Simulation summary

## YNbO4 (P-4m2), at 3 GPa
HSE06@PBE results
calculated band gap: 3.86 eV
experimental value: YNbO4 (C2/c) at ambient pressure: band gap = 4.1 eV

## NiAs-type molybdenum mononitride
optB88-vdW results
density of states within about 0.2 eV of the Fermi level: 0.492 states/eV per atom
mean Fermi velocity: 6.663 10⁵ m/s